Simulation summary

Formula & Symmetry & System & Functional & Remark & Result \\
\hline
PbSi5Ge6 & P3m1 & - & PET-MAD-S 1.6 (machine-learned potential) & - & formation energy per atom 0.10 eV atom⁻¹ \\
Mg4CdZnO6 & P2/m & at 4 GPa & LDA & doubtful: the cell isn't fully relaxed & volume per atom 9.7 Å³ per atom \\
ordered Sn$_{0.5}$Ge$_{0.25}$Si$_{0.25}$O$_{2}$ & Cmm2, #35 & -1.2% biaxial strain in the (010) plane & PBEsol & - & calculated E$_{g}$ (direct) 1.670 eV \\
LuIn3 & Pm-3m & - & PBE & without LO-TO splitting & highest-frequency Γ mode without LO–TO splitting 135 cm⁻¹ \\
Ta$_{4}$CN & P312, #149 & - & PBEsol & - & formation energy per atom -0.88 eV atom⁻¹ \\
AlB7N8 & Cmm2 & -1% uniaxial strain along [100] & GFN1-xTB (tight binding) & - & E$_{strain}$ 1.855 meV/atom; σ (uniaxial, tension positive) -5.843 GPa \\
Sb$_{2}$RuAlO$_{6}$ & C2/m, #12 & at 12 GPa & PBEsol & - & DOS within ~0.2 eV of E$_{F}$ 0.343 states/eV per atom; degree of spin polarisation around E$_{F}$ -13.22 % \\
HfN & P6$_{3}$/mmc, #194 & -3% biaxial strain in the (0001) plane & PBEsol & - & DOS within ~0.2 eV of E$_{F}$ 0.288 states/eV per atom \\